CuCo₂Mn₂Zr (Imm2, no. 44) by AM05 (remark: not the ground state; doubtful: it includes the strain energy of another functional's geometry) => formation energy -0.07 eV per atom
Bi₂S₂Se (Immm, no. 71) by HSEsol => calculated band gap 1.18 eV